{"compound": "GeRuTi", "space_group": "P4/nmm", "system": "(001)-oriented surface, 6.1 Å thick", "method": "PBEsol", "average nearest-neighbor distance [Å]": 2.582, "slab thickness between the outermost nuclei [Å]": 3.371, "smallest interatomic separation [Å]": 2.576}
{"compound": "CoPt", "space_group": "Pmma", "system": "(001)-oriented surface, 13.7 Å thick", "method": "PBEsol", "average nearest-neighbor distance [Å]": 2.569, "slab thickness between the outermost nuclei [Å]": 11.88, "smallest interatomic separation [Å]": 2.524}
{"compound": "ZrTiCoSi2", "space_group": "I-4m2", "system": "(100) surface, 3.8 Å film", "method": "PBEsol", "average nearest-neighbor distance [Å]": 2.410, "slab thickness between the outermost nuclei [Å]": 3.252, "smallest interatomic separation [Å]": 2.286}
{"compound": "Ge2NiRu", "space_group": "Pmn21", "system": "(100)-oriented surface, 9.4 Å thick", "method": "PBEsol", "average nearest-neighbor distance [Å]": 2.368, "slab thickness between the outermost nuclei [Å]": 7.858, "smallest interatomic separation [Å]": 2.308}
{"compound": "GeO4Ti", "space_group": "Cmmm", "system": "(010)-oriented surface, 9.6 Å thick", "method": "r2SCAN", "average nearest-neighbor distance [Å]": 1.881, "slab thickness between the outermost nuclei [Å]": 8.905, "smallest interatomic separation [Å]": 1.808}
{"compound": "InI", "space_group": "Cmcm", "system": "(100) surface, 9.5 Å film", "method": "r2SCAN", "average nearest-neighbor distance [Å]": 3.192, "slab thickness between the outermost nuclei [Å]": 7.553, "smallest interatomic separation [Å]": 3.123}
{"compound": "IrSn2", "space_group": "Fm-3m", "system": "(110)-oriented surface, 11.2 Å thick", "method": "PBEsol", "average nearest-neighbor distance [Å]": 2.704, "slab thickness between the outermost nuclei [Å]": 9.082, "smallest interatomic separation [Å]": 2.650}
{"compound": "ordered Mg0.5Zn0.5O", "space_group": "R-3m", "system": "(11-20)-oriented surface, 4.6 Å thick", "method": "PBE", "average nearest-neighbor distance [Å]": 2.073, "slab thickness between the outermost nuclei [Å]": 2.946, "smallest interatomic separation [Å]": 2.027}